- CsRbI$_2$ in No. 166: HSE06@PBE calculated E$_g$^dir 4.704 eV